With r²SCAN, we obtain for Hf1 Ni4 S4 [I-42m] (+1% (110) biaxial strain) a volume per atom of 16.6 A^3/atom. Calculations on Cu3 W1 [Fm-3m] (-2.4% (001) biaxial strain) with PET-OMat-S (machine-learned potential) yield a strain energy per atom of 2.800 meV atom⁻¹ and a mean biaxial stress (tension positive) of -1.170 GPa. With r²SCAN, we obtain for Ag1 Cu1 Mn4 Pt2 [C222] a net spin moment of 0.01 μ_B/atom. Calculations on Cr1 In1 Te4 [P2/m] with r²SCAN yield a net spin moment of 0.00 μ_B/atom. Calculations on As4 Cs1 K1 Mg4 Na2 [I4mm] with PBE0 yield a computed direct gap E_g,dir of 2.125 eV. With r²SCAN, we obtain for Bi1 Br6 Ca1 Cs1 [P312] a volume per atom of 43.4 A^3/atom. Calculations on Mo2 Nb1 W1 [Fm-3m] with r²SCAN yield a computed band gap E_g of 0.00 eV. Calculations on C2H6Cl5TaTe [Cmc21] (2 GPa) with HSE06+D3(BJ) yield a computed direct gap E_g,dir of 2.589 eV and a reciprocal of the direction-averaged inverse hole effective mass of 1.321 m₀.